Q: What does GGA-PBEsol give for tetragonal CsH4PdRb in #119?
A: The formation energy is -0.31 eV/atom.

Q: What does r2SCAN+D3(BJ) give for hexagonal Ga2O6SiZn in #187?
A: The formation energy is -2.02 eV/atom.